| Crystal | System | Theory | Remark | Stable charge with the Fermi level at the VBM of 4H-SiC [e] | Stable charge with the Fermi level at the CBM of 4H-SiC [e] |
|---|---|---|---|---|---|
| interstitial H near the interface of nitrided SiO2 on 4H-SiC(11-20) | 3.8 Å into the amorphous SiO2 from interface 2, bonded to 1 N at charge +1, bonded to 1 Si at charge -1 | TASK | one site in one model; shallow levels aren't counted; its depth differs with its charge | 1 | -1 |